Formula & System & Functional & Remark & Result \\
\hline
Si0.5Ge0.5(100)-(2×1), with one H on each dimer atom & surface Ge atom (bonded to H and 2 Ge, and to Ge of the adsorbate; level with the adsorbate-free surface's top heavy atom) beside reacted GeCl4 (split into Cl3Ge (on Ge) and Cl (on Si)), coverage 0.82 per nm² & r2SCAN ΔSCF on r2SCAN+rVV10 geometries & its lab check passed, but had no case like this; one random arrangement of the alloy; a 3p hole stands in for the 3d one; other products may be lower & Ge 3d5/2 BE (vs. E$_{vac}$ of the adsorbate-free surface, one-point calibration to experiment) 34.06 eV; Ge 3d5/2 binding energy shift relative to the substrate peak 0.43 eV; Ge 3d5/2 XPS shift due to initial-state effects, measured from the substrate's own peak 0.27 eV; relaxation contribution to the Ge 3d5/2 chemical shift with respect to the substrate peak 0.16 eV \\
germanium (100) surface in the 2×1 reconstruction with one hydrogen atom bonded to each dimer atom & surface Ge atom (bonded to 3 Ge, and to N of the adsorbate; level with the adsorbate-free surface's top heavy atom) beside the adsorbed product of the step Ge-H* + SiMe3(NMe2) → Ge-NMe2* + SiHMe3, adsorption density 0.78 nm⁻² & PBEsol ΔSCF on r2SCAN+rVV10 geometries & a 3p hole stands in for the 3d one; the product may have lower forms & Ge 3d5/2 BE (vs. E$_{vac}$ of the adsorbate-free surface, one-point calibration to experiment) 33.94 eV; Ge 3d5/2 binding energy shift relative to the substrate peak 0.24 eV \\